Crystal  Symmetry  Case  Functional  Remark  Result
HfZrO4  Pc  F on O's site next to Y on Hf's site, polar orthorhombic phase, Hf and Zr in alternate (001) planes, charge 0, on the O site with 2 Hf at 2.04 to 2.13 Å and 1 Zr at 2.17 Å, atom: Hf with 6 O at 2.03 to 2.22 Å and 1 F at 2.22 Å, 2.2 Å from the defect  HSE06 ΔSCF on r²SCAN geometries  such values missed their lab check, which had only other elements; the frozen core may make Hf's shifts 10 to 20% too large  Hf 4f binding energy shift with respect to the pristine bulk 0.22 eV
orthorhombic Hf0.5Zr0.5O2(100) on amorphous SiO2  -  Hf atom (bonded to 7 O at 1.99 to 2.61 Å and 1 F at 2.17 Å; bonded to the added F; 0.7 Å into the orthorhombic Hf0.5Zr0.5O2 from the interface) at an O vacancy with added F (charge +1; 0.7 Å into the orthorhombic Hf0.5Zr0.5O2 from the interface) in a stack  r²SCAN ΔSCF on HSE06 geometries  atoms' shifts narrowly missed their lab check; one small model of the interface; the alloy is an ordered stand-in; the frozen core made Hf's shifts 21% too large in test molecules  Hf 4f core-level shift from the average line within undefected orthorhombic-phase Hf0.5Zr0.5O2 1.00 eV
zircon-type HfSiO4  -  Bi-for-Hf substitution, charge -1, atom: Hf with 8 O at 2.09 to 2.36 Å, 3.6 Å from the defect  r²SCAN ΔSCF  such values missed their lab check, which had only other elements; the frozen core may make Hf's shifts 10 to 20% too large  Hf 4f binding energy shift with respect to the pristine bulk -0.36 eV; Hf 4f BE shift due to initial-state effects, relative to the perfect lattice -0.35 eV; final-state contribution to the Hf 4f core-level shift relative to the perfect crystal -0.01 eV
A-type La2O3  -  Hf-for-La substitution next to a La vacancy defect, charge -2, on the O site with 4 La at 2.37 to 2.45 Å, atom: Hf with 6 O at 2.05 to 2.26 Å, part of the defect  PBEsol ΔSCF on r²SCAN geometries  such values missed their lab check, which had only other elements; the frozen core may make Hf's shifts 10 to 20% too large  Hf 4f core-level binding energy shift relative to substitutional Hf on the La site in charge state +1 -0.44 eV
monoclinic HfO2  P21/c  N on O's site next to Nb on Hf's site, charge 0, on the O site with 4 Hf at 2.14 to 2.25 Å, atom: Hf with 6 O at 2.04 to 2.25 Å and 1 N at 2.19 Å, 2.2 Å from the defect  r²SCAN ΔSCF  such values missed their lab check, which had only other elements; the frozen core may make Hf's shifts 10 to 20% too large  Hf 4f binding energy shift with respect to the pristine bulk -0.29 eV; Hf 4f BE shift due to initial-state effects, relative to the perfect lattice -0.18 eV; final-state contribution to the Hf 4f core-level shift relative to the perfect crystal -0.11 eV